{"formula": "TiPtSe4", "sg": "P2/m", "case": "at 4 GPa", "xc": "r²SCAN+D3(BJ)", "lattice constant a [Å]": 5.553, "lattice constant b [Å]": 3.609, "lattice constant c [Å]": 6.017, "density [g/cm³]": 7.697, "mean distance to the nearest neighbour [Å]": 2.514, "shortest distance from Pt to its first shell of neighbours [Å]": 2.500}
{"formula": "MnCo3", "sg": "Pm-3m", "xc": "PBEsol", "lattice constant a [Å]": 3.438, "density [g/cm³]": 9.467, "mean distance to the nearest neighbour [Å]": 2.431}
{"formula": "ordered W0.75Mo0.25Se2", "sg": "Imm2", "case": "-1.5% uniaxial deformation along [001]", "xc": "rVV10", "lattice constant a [Å]": 3.364, "lattice constant b [Å]": 26.41, "lattice constant c [Å]": 5.721, "density [g/cm³]": 8.358, "mean distance to the nearest neighbour [Å]": 2.560, "shortest distance from W to its first shell of neighbours [Å]": 2.556}
{"formula": "SnSi2N4", "sg": "P21/m", "xc": "r2SCAN", "lattice constant a [Å]": 7.962, "lattice constant b [Å]": 3.054, "lattice constant c [Å]": 8.095, "density [g/cm³]": 4.457, "mean distance to the nearest neighbour [Å]": 1.767, "β of the conventional cell [°]": 119.0}
{"formula": "TaTiSi2", "sg": "R-3m", "case": "-1% (0001) biaxial strain", "xc": "PBEsol", "lattice constant a [Å]": 3.536, "lattice constant c [Å]": 18.00, "density [g/cm³]": 7.286, "mean distance to the nearest neighbour [Å]": 2.522, "shortest distance from Ti to its first shell of neighbours [Å]": 2.511, "longest distance from Ti to its first shell of neighbours [Å]": 2.511}
{"formula": "Ti6Mn2BC4", "sg": "R-3m", "xc": "PBE", "lattice constant a [Å]": 6.084, "lattice constant c [Å]": 14.76}
{"formula": "MnBi", "sg": "P63/mmc", "case": "-1.2% biaxial strain in the (0001) plane", "xc": "PBEsol", "lattice constant a [Å]": 4.161, "lattice constant c [Å]": 5.693, "density [g/cm³]": 10.27, "mean distance to the nearest neighbour [Å]": 2.792, "shortest distance from Mn to its first shell of neighbours [Å]": 2.792, "longest distance from Mn to its first shell of neighbours [Å]": 2.846, "lab value": "unstrained MnBi (NiAs type, P63/mmc): a = 4.29, c = 6.126 Å (298 K, neutron diffraction); unstrained MnBi (hexagonal, P63/mmc): density 8.8 g/cm³"}
{"formula": "ordered Zn0.5Hg0.5Se0.5Te0.5", "sg": "Pmm2", "case": "+4.5% (001) biaxial strain", "xc": "PBE", "lattice constant a [Å]": 4.550, "lattice constant b [Å]": 4.605, "lattice constant c [Å]": 5.889, "density [g/cm³]": 6.359, "mean distance to the nearest neighbour [Å]": 2.658, "shortest distance from Te to its first shell of neighbours [Å]": 2.702}